Calculations on Ge3Si3N8 in Imm2 with LDA (remark: doubtful: it includes the strain energy of another functional's geometry) yield a formation energy of -1.0 eV/atom.
Calculations on ordered AlSb0.75As0.25 in P-43m, no. 215 with PET-MAD-S 1.6 (machine-learned potential) yield a formation energy of -0.3 eV/atom.
Calculations on KAgTe in P4/nmm, no. 129 with r2SCAN+D4 (remark: doubtful: it includes the strain energy of another functional's geometry) yield a formation energy of -0.7 eV/atom.
Calculations on YScTa2O8 in P2, no. 3 with PBE yield a formation energy of -3.2 eV/atom.
Calculations on CsRbPb2Sn2O7 in P3, no. 143 with MACE-MPA-0 (machine-learned potential) yield a formation energy of -1.6 eV/atom.
With rev-vdW-DF2, we obtain for an ultrathin sheet of PdAs2 in I4/mmm, no. 139 (1-layer slab) (remark: doubtful: it includes the strain energy of another functional's geometry) a formation energy of 0.0 eV/atom.
Calculations on TiNbGe4 in Amm2, no. 38 with r2SCAN (remark: doubtful: it includes the strain energy of another functional's geometry) yield a formation energy of -0.3 eV/atom.
Calculations on ZrNbCN in P4/mmm with PET-OMat-S (machine-learned potential) yield a formation energy of -1.0 eV/atom.
With r2SCAN, we obtain for GeSc2Te4 in I-4m2, no. 119 (remark: doubtful: it includes the strain energy of another functional's geometry) a formation energy of -0.9 eV/atom.
With PBEsol, we obtain for ordered Hf0.5Ti0.5GeO4 in I-4, no. 82 a formation energy of -2.5 eV/atom.
Calculations on In8Se7S in Pm with PET-OMAD-S+D3(BJ) (machine-learned potential) yield a formation energy of -0.4 eV/atom.
Calculations on Rb2NaAgTi2O6 in C2 with PBEsol yield a formation energy of -2.3 eV/atom.
With PET-MAD-S 1.6 (machine-learned potential), we obtain for Nb2VN3 in Pmn2_1, no. 31 a formation energy of -1.3 eV/atom.
With r2SCAN+D3(BJ), we obtain for an ultrathin sheet of BiTeI in P3m1, no. 156 (1-layer slab) a formation energy of -0.4 eV/atom.
With r2SCAN, we obtain for Cd4ZnHgSSe5 in P1, no. 1 a formation energy of -0.7 eV/atom.
With SevenNet-l3i5 (machine-learned potential), we obtain for VSnSe4 in P2/m (remark: doubtful: it includes the strain energy of another functional's geometry) a formation energy of -0.4 eV/atom.